1. K2CuPt2O6 in C2/m, monoclinic: r2SCAN+U magnetic moment 0.09 Bohr magnetons per atom
2. Tl2SeBr6 in I4/m, tetragonal: r2SCAN+rVV10 minimum Se–Br interatomic distance 2.57 Å, minimum Tl–Br interatomic distance 3.43 Å
3. MgNb3S6 in P6322, hexagonal: DFT (r2SCAN) electronic DOS at the Fermi energy 0.34 per eV per atom
4. MoH2Br6 in P-1, triclinic: r2SCAN+U+rVV10 formation energy from the elements -0.45 eV per atom
5. FeTaO4 in Pnc2: r2SCAN+U K/G 2.37, longitudinal sound velocity vL 6.52 km s⁻¹, transverse acoustic velocity 3.39 km s⁻¹, mean sound velocity vm 3.79 km s⁻¹, Debye temperature 508 K, minimum lattice thermal conductivity 1.5 W m-1 K-1
6. EuNi2B2C in I4/mmm, tetragonal: DFT (r2SCAN) unscreened free-electron (Drude) plasma energy 3.16 eV, energy of the lowest plasmon mode 15.68 eV, percentage of solar radiation absorbed by an opaque slab 45 %, visible transmittance T_vis at a film thickness of 10 nm 25 %, average interband ε₂ between 800 and 2500 nm 30
7. Pt2Sb in C2/m, monoclinic, 121Sb Mössbauer effect: DFT (r2SCAN) Sb isomer shift δ (vs. InSb) -0.01 mm/s, Sb quadrupole interaction eQV_zz -2.17 mm/s, Vzz at the Sb nucleus 4.94 ×10²¹ V/m², ηQ(Sb) 0.10
8. Pd4PtCu7 in P-3m1, trigonal: DFT (r2SCAN) plasma frequency ωp 6.40 eV, vF,rms 6.93 ×10⁵ m/s, product of resistivity and mean free path 8.92 ×10⁻¹⁶ Ω m², lowest free-carrier plasma energy 5.00 eV, largest principal plasma frequency 7.00 eV, product of bulk resistivity and mean free path (ρ0λ) along the optimal axis 7.16 ×10⁻¹⁶ Ω m²
9. CaBiFeO5 in P21/c, monoclinic: r2SCAN+U Fe-projected spin moment magnitude from a calculation with spin-orbit coupling 3.83 μ_B
10. La2Ni3InGe4 in P-4m2, tetragonal: DFT (r2SCAN) unscreened free-electron (Drude) plasma energy 3.97 eV, minimum principal-axis bare plasma energy ħω_p,min 2.37 eV, energy of the lowest plasmon mode 14.79 eV, percentage of solar radiation absorbed by an opaque slab 47 %, visible transmittance T_vis at a film thickness of 10 nm 26 %, spectral extent of optical hyperbolicity 0.00 eV
11. Tl2CeU2Se6 in C2/m: hybrid DFT (HSE06) calculated VBM–CBM gap 0.33 eV
12. La2Pd4GaAs3 in P-4m2, tetragonal: DFT (r2SCAN) atomic volume 19.5 Å³ per atom
13. Pt5Zn2Ge in Pbam, orthorhombic: DFT (r2SCAN) interband ε2 at 0.5 eV 31, interband ε2 at 0.75 eV 45, interband ε2 at 1 eV 54, interband ε2 at 1.25 eV 54, interband ε2 at 1.5 eV 58, interband ε2 at 2 eV 25
14. Ca3Si5 in P-62m, hexagonal: DFT (r2SCAN) atomic volume 22.3 Å³ per atom
15. MgTcCl6 in C2/m: hybrid DFT (HSE06) calculated VBM–CBM gap 2.51 eV
16. InGaSn in Fmmm, orthorhombic: hybrid DFT (HSE06) calculated VBM–CBM gap 0.00 eV